| crystal | symmetry | method | specific surface energy [J/m²] |
|---|---|---|---|
| Be<sub>2</sub>ClF<sub>7</sub>(11-2) surface | Cc, no. 9 | r2SCAN+rVV10 | 0.5 |